Task: estimate the r²SCAN result for In substituting for Ti in γ-TiAl in P4/mmm (1 in 16).
Answer: substitutional energy 1.06 eV

Task: estimate the r²SCAN result for zirconium on the titanium site (ZrTi) (site 2 of 3) in tetragonal Co4 Mo1 Ti5 in P4/mmm (on 1 of 20 sublattice sites).
Answer: substitutional energy 0.45 eV

Q: What does r²SCAN+SOC give for tantalum on the niobium site (TaNb) in tetragonal Co9 Nb2 W1 in P4/mmm (on 1 of 8 sublattice sites) (remark: doubtful: it includes the strain energy of another functional's geometry)?
A: The substitutional energy is -0.32 eV.

Q: What does HSE06 give for antimony on the platinum site (SbPt) in CaF2-type PtAl<sub>2</sub> (on 1 of 16 sublattice sites)?
A: The substitutional energy is 2.41 eV.